Calculated properties

Crystal  Space group  System  Method  Remark  E_f [eV]
ZnIn5Te8  C2  neutral V(In) defect (site 2 of 4), 28-atom cell, from the pure elements  DFT (r2SCAN)  -  0.55
Cs2Pd2CoS4  Fmmm  neutral V(Cs) defect, 36-atom cell, from the pure elements  hybrid DFT (HSE06)  doubtful: it includes the strain energy of another functional's geometry  2.22
Mg3Ag2Al7  R-3m  neutral Al(Ag) defect, 48-atom cell, from the pure elements  DFT (r2SCAN)  -  0.55
ScZrRh6  P4/mmm  neutral V(Sc) defect, 32-atom cell, from the pure elements  DFT (r2SCAN)  -  4.74
Pt4SSe5Te2  Pm  neutral V(Te) defect (site 2 of 2), 24-atom cell, from the pure elements  rev-vdW-DF2  -  1.99
PbCdSn2Se4  P-1  neutral Cu(i) defect, 32-atom cell, from the pure elements  DFT-PBEsol  -  1.16
Hf4TiCN4  I4/m  neutral V(N) defect, 30-atom cell, from the pure elements  DFT-PBEsol  -  3.38
CdHg2S3  C2  neutral Cu(i) defect, 24-atom cell, from the pure elements  PET-OMat-S (machine-learned potential)  doubtful: it includes the strain energy of another functional's geometry  1.18
HfWRuC  P-6m2  neutral V(Ru) defect (next to 6 Hf and 6 Ru), 32-atom cell, from the pure elements  DFT (r2SCAN)  -  2.34
TaWMoP3  Pmm2  neutral V(Ta) defect (site 1 of 2), 48-atom cell, from the pure elements  DFT (r2SCAN)  -  3.06
Sr2IrPt3Ge4  P-4m2  neutral Ge interstitial, 30-atom cell, from the pure elements  DFT (r2SCAN)  -  2.64
La2AgIn3  P3m1  neutral V(La) defect (site 2 of 2), 36-atom cell, from the pure elements  DFT-PBEsol  -  2.88
NiSb2 (nickel diantimonide)  Pa-3  neutral V(Sb) defect, 24-atom cell, Ni-rich  DFT-PBEsol  -  1.99
Ga2BN3  Imm2  neutral V(N) defect (next to 1 B), 30-atom cell, from the pure elements  DFT (r2SCAN)  -  3.64
V3W  P4/mmm  neutral vanadium-on-W antisite defect, 32-atom cell, W-rich  MS0  doubtful: it includes the strain energy of another functional's geometry  0.38
Sc8PTe3S3  R-3m  neutral V(Sc) defect (next to 3 S), 30-atom cell, from the pure elements  DFT-PBEsol  -  1.53
Ba2PbB6O12  R-3  neutral O vacancy (next to 1 B), 42-atom cell, from the pure elements  DFT (r2SCAN)  -  6.16
Co2ZnSn4  R-3m  neutral Zn(Co) defect, 28-atom cell, from the pure elements  GAM  doubtful: it includes the strain energy of another functional's geometry  0.80
Ba2TiNbO6  Fm-3m  neutral Ti(i) defect, 40-atom cell, from the pure elements  DFT (LDA)  doubtful: it includes the strain energy of another functional's geometry  4.30
Y4Rh3Au  P4/mmm  neutral V(Y) defect (8-fold site), 32-atom cell, from the pure elements  hybrid DFT (HSE06)  doubtful: it includes the strain energy of another functional's geometry  3.61
ScCuZnAl  F-43m  neutral Sc-on-Cu antisite, 32-atom cell, from the pure elements  DFT (LDA)  doubtful: it includes the strain energy of another functional's geometry  1.27
LaZnAl  Pnma  neutral O interstitial, 24-atom cell, from the pure elements  MACE-MPA-0 (machine-learned potential)  -  -4.50
YPd4Sb2  P42/mnm  neutral Sb vacancy, 28-atom cell, from the pure elements  PET-OMAD-S (machine-learned potential)  -  1.86
YCuZnAl2  I4mm  neutral Al(Y) defect, 25-atom cell, from the pure elements  DFT (r2SCAN)  -  3.42
Ti4Ni2P3  Amm2  neutral V(Ti) defect (site 3 of 3), 36-atom cell, from the pure elements  DFT (r2SCAN)  -  2.76
Mo2VSe6  Cm  neutral v(Se) defect (site 5 of 6), 27-atom cell, from the pure elements  r2SCAN+rVV10  -  2.57
Ti2VCN2  I4mm  neutral C vacancy, 30-atom cell, from the pure elements  vdW-DF-cx  doubtful: it includes the strain energy of another functional's geometry  1.20
K2GeF6  P-3m1  neutral K vacancy, 27-atom cell, from the pure elements  SevenNet-0 (machine-learned potential)  -  5.42
Sr8AuP5  I-4  neutral Sr vacancy (site 1 of 2), 28-atom cell, from the pure elements  r2SCAN+D3(BJ)  -  4.40
Y3Pd12Bi  P4/mmm  neutral Y(i) defect, 32-atom cell, from the pure elements  hybrid DFT (HSE06)  doubtful: it includes the strain energy of another functional's geometry  4.08
Sc6O5  C2/m  neutral V(O) defect (site 2 of 3), 33-atom cell, O-rich  hybrid DFT (HSE06)  doubtful: it includes the strain energy of another functional's geometry  5.81
Cd6S5Se  C2  neutral S vacancy (site 1 of 3), 36-atom cell, from the pure elements  DFT-PBEsol  doubtful: it relaxed to a cell whose proportions differ from the given one's by over 8%  2.68